First-principles data

We ran r²SCAN-D4/SMD//B3LYP-D4 with no outer waters on the aqueous conversion of [VO(C6H4O2)(H2O)3] (distorted octahedral, doublet, ligand bound by 2 phenolic O) to [VO(C6H4O2)(H2O)2] (square pyramidal, doublet, ligand bound by 2 phenolic O) (balanced by liquid water; ligand, in any protonation state: catecholate) (remark: not checked against measurements) and found that its standard-state Gibbs free energy change (25 °C) is -2.9 kJ mol⁻¹.
We ran RPBE//r²SCAN+rVV10 on the reaction Al* + 3 F* + 2 PEt3(g) → Al vacancy + AlF3(PEt3)2(g) at a top Al atom (originally bonded to 3 O and 3 F) on fluorinated α-Al2O3(0001), with 15.3 F per nm² (1.37 nm² cell) (remark: not checked against measurements) and found that its overall ΔE per removed atom is 0.90 eV.
We ran r²SCAN molecular dynamics on the recoil ejection of H from the surface of hydrogen-terminated silicon (110) surface (one H per topmost atom) after uptake of 4.8 HCl per square nanometer (kick along the outward normal to the H atom, which has 1 H-Si bond to the surface and lies 0.81 Å below the highest atom, 1.25 nm² cell at 0 K, one trajectory after a recoil of 4.299 eV) and found that its ΔE_pot(t = 1.92 fs) is 0.57 eV, its ΔE_pot(t = 4.11 fs) is 1.85 eV, its ΔE_pot(t = 6.99 fs) is 3.01 eV, its ΔE_pot(t = 11.06 fs) is 3.53 eV, its ΔE_pot(t = 18.39 fs) is 3.79 eV and its ΔE_pot(t = 25.87 fs) is 3.84 eV.
When lanthanum-substituted HfO₂ in the polar oIII phase (Pca2_1, 12.5 cat.% dopant aggregated on neighboring cation sites, compensated by V_O on 3.12% of the O sublattice) (stress-free, Hf28La4O62 cell, uniform polarization reversal with oxygen crossing the cation planes, through Pbcm) is calculated with r2SCAN (remark: the same calculation in r2SCAN+rVV10 missed its lab check; the polar phase is strongly distorted; real films switch at far lower fields), the forward-switching intrinsic E_c, from the steepest gradient of the energy–polarization path is 24.2 MV/cm and the backward intrinsic coercive field (maximum-slope estimate from the switching path) is 24.0 MV/cm.